Calculated properties

PtNbSi (space group No. 62) / r²SCAN / number of electrons in occupied 4d states per Nb atom: 4.4 / niobium 4d band centre (filled states only, Fermi level at zero): -2.83 eV / number of electrons in occupied 5d states per Pt atom: 8.9 / platinum 5d band centre (filled states only, Fermi level at zero): -4.95 eV / number of electrons in occupied 3p states per Si atom: 2.9 / silicon 3p band centre (filled states only, Fermi level at zero): -4.81 eV
GaAg2PdSc4 (space group No. 166) / r²SCAN / number of electrons in occupied 4s states per Ga atom: 1.3 / gallium 4s band centre (filled states only, Fermi level at zero): -6.51 eV / number of electrons in occupied 4p states per Ga atom: 2.9 / gallium 4p band centre (filled states only, Fermi level at zero): -2.23 eV
PdLaP (space group No. 194) / r²SCAN / number of electrons in occupied 3p states per P atom: 3.8 / phosphorus 3p band centre (filled states only, Fermi level at zero): -3.44 eV
AuZr3N (space group No. 221) / r²SCAN / number of electrons in occupied 4d states per Zr atom: 2.9 / zirconium 4d band centre (filled states only, Fermi level at zero): -2.44 eV / number of electrons in occupied 5d states per Au atom: 9.5 / gold 5d band centre (filled states only, Fermi level at zero): -4.91 eV / number of electrons in occupied 2p states per N atom: 4.1 / nitrogen 2p band centre (filled states only, Fermi level at zero): -5.27 eV
KNbO7Se2 (space group No. 36) / r²SCAN+rVV10 / number of electrons in occupied 3p states per K atom: 6.0 / occupied K 3p band center relative to the valence band maximum: -10.94 eV / number of electrons in occupied 4d states per Nb atom: 2.6 / occupied Nb 4d band center relative to the valence band maximum: -3.88 eV / number of electrons in occupied 4p states per Se atom: 2.1 / occupied Se 4p band center relative to the valence band maximum: -4.61 eV
MnIr3 (space group Pmmm) / r²SCAN / number of electrons in occupied 3d states per Mn atom: 5.6 / manganese 3d band centre (filled states only, Fermi level at zero): -3.07 eV / number of electrons in occupied 5d states per Ir atom: 7.9 / iridium 5d band centre (filled states only, Fermi level at zero): -3.75 eV
CdTaO3F (space group P21/m) / r²SCAN / number of electrons in occupied 4d states per Cd atom: 10 / occupied Cd 4d band center relative to the valence band maximum: -5.75 eV / number of electrons in occupied 5d states per Ta atom: 2.4 / occupied Ta 5d band center relative to the valence band maximum: -3.18 eV / number of electrons in occupied 2p states per O atom: 5.0 / occupied O 2p band center relative to the valence band maximum: -1.90 eV
Ga3Nb12Ge (space group No. 47) / r²SCAN / number of electrons in occupied 4s states per Ge atom: 1.2 / germanium 4s band centre (filled states only, Fermi level at zero): -9.39 eV / number of electrons in occupied 4p states per Ge atom: 2.9 / germanium 4p band centre (filled states only, Fermi level at zero): -3.44 eV
ZrInAgS4 (space group No. 74) / r²SCAN / number of electrons in occupied 3p states per S atom: 4.7 / occupied S 3p band center relative to the valence band maximum: -2.59 eV
ZrAsSe (space group No. 71) / r²SCAN / number of electrons in occupied 4d states per Zr atom: 2.9 / number of electrons in occupied 4s states per As atom: 1.6 / arsenic 4s band centre (filled states only, Fermi level at zero): -10.71 eV / number of electrons in occupied 4p states per As atom: 3.5 / arsenic 4p band centre (filled states only, Fermi level at zero): -2.79 eV / number of electrons in occupied 4p states per Se atom: 4.5
Am6TeO12 (space group No. 148) / r²SCAN / number of electrons in occupied 6d states per Am atom: 1.1 / occupied Am 6d band center relative to the valence band maximum: -4.81 eV / number of electrons in occupied 5f states per Am atom: 6.3 / occupied Am 5f band center relative to the valence band maximum: -0.89 eV / number of electrons in occupied 5s states per Te atom: 0.8 / occupied Te 5s band center relative to the valence band maximum: -11.53 eV
IrRhCo6 (space group No. 187) / r²SCAN / number of electrons in occupied 3d states per Co atom: 7.7 / cobalt 3d band centre (filled states only, Fermi level at zero): -2.66 eV / number of electrons in occupied 4d states per Rh atom: 8.4 / rhodium 4d band centre (filled states only, Fermi level at zero): -3.01 eV / number of electrons in occupied 5d states per Ir atom: 8.1 / iridium 5d band centre (filled states only, Fermi level at zero): -3.38 eV
barium manganese niobate (Ba3MnNb2O9) (space group No. 164) / r²SCAN+U / number of electrons in occupied 5p states per Ba atom: 5.9 / occupied Ba 5p band center relative to the valence band maximum: -11.80 eV / number of electrons in occupied 3d states per Mn atom: 5.2 / occupied Mn 3d band center relative to the valence band maximum: -2.33 eV / number of electrons in occupied 4d states per Nb atom: 2.6 / occupied Nb 4d band center relative to the valence band maximum: -4.65 eV
PrRhIn5 (space group P4/mmm) / r²SCAN / number of electrons in occupied 5p states per In atom: 1.9 / indium 5p band centre (filled states only, Fermi level at zero): -3.16 eV
PdCrGeO6 (space group P42nm) / r²SCAN / number of electrons in occupied 4p states per Ge atom: 0.9 / occupied Ge 4p band center relative to the valence band maximum: -5.69 eV / number of electrons in occupied 2p states per O atom: 4.9 / occupied O 2p band center relative to the valence band maximum: -3.75 eV
RuPuSi (space group No. 62) / r²SCAN / number of electrons in occupied 3p states per Si atom: 2.4 / silicon 3p band centre (filled states only, Fermi level at zero): -3.43 eV